With r²SCAN+rVV10, we obtain for Nb3Te2 (space group I4/mmm) a compression modulus of 65 GPa.

Calculations on ScInTe3 (space group Cmc21) with r2SCAN meta-GGA yield a compression modulus of 19 GPa.

Calculations on TcCoGe4 (space group I4/mcm) with r2SCAN meta-GGA yield a compression modulus of 156 GPa.

With r2SCAN meta-GGA, we obtain for ordered AgIn0.5Ga0.5Te2 (space group I-4) a compression modulus of 44 GPa.